Simulation summary

We ran r2SCAN on the Ni-Ir compound Ni3Ir in Pnma and found that its Ir spin moment magnitude (with SOC) is 0.41 Bohr magnetons and its total ms (with SOC) is 2.59 μB per formula unit.
We ran r2SCAN+rVV10 on La6AuSe5 in C2/m and found that its 4p orbital population per Se atom (occupied states) is 4.4 and its EF-referenced center of mass of the occupied Se 4p partial DOS is -4.26 eV.
We ran r2SCAN on HfNi9Ge2 in P4/mmm and found that its shear modulus is 91.5 GPa, its Young modulus is 239 GPa, its Poisson's ratio is 0.31, its ρ_calc is 10.2 g/cm3, its bulk modulus −V(∂P/∂V) is 208 GPa and its AU is 0.55.
We ran r2SCAN on Sr3Pt7Ag2 in R-3m and found that its density of states at the Fermi level with spin-orbit coupling is 0.52 per eV per atom.
We ran HSE06 on Ba2Ta2O7 (barium tantalum oxide) in Cmcm and found that its calculated minimum direct band gap is 4.42 eV, its calculated fundamental gap including spin–orbit effects is 4.35 eV and its calculated minimum direct band gap with spin-orbit coupling is 4.35 eV.
We ran r2SCAN+rVV10 on BiSn4Se5 (bismuth tin selenide) in I4 (remark: elastically unstable) and found that its ρ_calc is 6.54 g/cm3.
We ran HSE06 on Tb2CuS2O12H4 in P21/c (remark: 4f moments left out) and found that its maximum magnitude of the atomic-sphere moment μ(Cu) is 0.75 Bohr magnetons.
We ran r2SCAN on ScFe2Si2 (scandium iron silicide) in Pbcm and found that its 3d orbital population per Sc atom (occupied states) is 2.0, its mean energy of the filled scandium 3d states measured from the valence band edge is -2.51 eV, its 3d orbital population per Fe atom (occupied states) is 7.0, its mean energy of the filled iron 3d states measured from the valence band edge is -2.21 eV, its 3p orbital population per Si atom (occupied states) is 3.0 and its mean energy of the filled silicon 3p states measured from the valence band edge is -3.94 eV.